the protolytic elimination of HCl from MoO2(OH)Cl + H2O to form MoO2(OH)2 in the gas phase was studied in transition-state theory with Eckart tunneling on r²SCAN-D4//ωB97X-D3(BJ) (remark: the same calculation in ωB97M-V missed its lab check on rates), where its log₁₀ of the second-order rate constant (cm³ molecule⁻¹ s⁻¹) in the infinite-pressure limit at 100 °C equals -18.5, its log₁₀ of the second-order rate constant (cm³ molecule⁻¹ s⁻¹) in the infinite-pressure limit at 200 °C equals -17.5, its log₁₀ of the second-order rate constant (cm³ molecule⁻¹ s⁻¹) in the infinite-pressure limit at 300 °C equals -16.8 and its log₁₀ of the second-order rate constant (cm³ molecule⁻¹ s⁻¹) in the infinite-pressure limit at 400 °C equals -16.3.

the protolytic elimination of HCl from W(NH2)3Cl2 + NH3 to form W(NH2)4Cl in the gas phase was studied in transition-state theory with Eckart tunneling on CCSD(T)//ωB97X-D3(BJ) (remark: the same calculation in ωB97M-V missed its lab check on rates; strong spin-orbit coupling is left out; its basis overbinds saddles with such heavy atoms, so the barrier is probably too low), where its log₁₀ of the second-order rate constant (cm³ molecule⁻¹ s⁻¹) in the infinite-pressure limit at 100 °C equals -18.0, its log₁₀ of the second-order rate constant (cm³ molecule⁻¹ s⁻¹) in the infinite-pressure limit at 200 °C equals -17.0, its log₁₀ of the second-order rate constant (cm³ molecule⁻¹ s⁻¹) in the infinite-pressure limit at 300 °C equals -16.4 and its log₁₀ of the second-order rate constant (cm³ molecule⁻¹ s⁻¹) in the infinite-pressure limit at 400 °C equals -15.9.

the protolytic elimination of HF from Ti(CH3O)F3 + CH3OH to form Ti(CH3O)2F2 in the gas phase was studied in transition-state theory with Eckart tunneling on CCSD(T)//ωB97X-D3(BJ) (remark: the same calculation in ωB97M-V missed its lab check on rates; its basis overbinds saddles with such heavy atoms, so the barrier is probably too low), where its log₁₀ of the second-order rate constant (cm³ molecule⁻¹ s⁻¹) in the infinite-pressure limit at 100 °C equals -16.4, its log₁₀ of the second-order rate constant (cm³ molecule⁻¹ s⁻¹) in the infinite-pressure limit at 200 °C equals -15.9, its log₁₀ of the second-order rate constant (cm³ molecule⁻¹ s⁻¹) in the infinite-pressure limit at 300 °C equals -15.6 and its log₁₀ of the second-order rate constant (cm³ molecule⁻¹ s⁻¹) in the infinite-pressure limit at 400 °C equals -15.3.

Within transition-state theory with Eckart tunneling on ωB97M-V//ωB97X-D3(BJ), the ligand redistribution GeH4(g) + Al(CH3)2Cl(g) → GeH3Cl(g) + AlH(CH3)2(g) (remark: not checked against measurements) is found to have a log₁₀ of the second-order rate constant (cm³ molecule⁻¹ s⁻¹) in the infinite-pressure limit at 100 °C of -28.2, a log₁₀ of the second-order rate constant (cm³ molecule⁻¹ s⁻¹) in the infinite-pressure limit at 200 °C of -25.1, a log₁₀ of the second-order rate constant (cm³ molecule⁻¹ s⁻¹) in the infinite-pressure limit at 300 °C of -23.0 and a log₁₀ of the second-order rate constant (cm³ molecule⁻¹ s⁻¹) in the infinite-pressure limit at 400 °C of -21.4.